SnCdZn4O6 (space group Cm) by SevenNet-l3i5 (machine-learned potential) → lowest optical phonon at the zone centre (negative if imaginary) 46.08 cm⁻¹
molybdenum disulphide, isolated sheet, ε$_{xx}$ = +3%, other strain components zero, x ∥ shortest lattice vector by PET-OMAD-S (machine-learned potential) → lowest optical phonon at the zone centre (negative if imaginary) 259.3 cm⁻¹
rutile-type vanadium(II) fluoride, +1% equibiaxial strain in (001), other strain components zero by DFT (PBE) → lowest optical phonon at the zone centre (negative if imaginary) 81.36 cm⁻¹
In$_2$ScLaO$_6$ (space group P$\bar{6}$m2, hexagonal) by MACE-MPA-0 (machine-learned potential) → lowest optical phonon at the zone centre (negative if imaginary) -163.4 cm⁻¹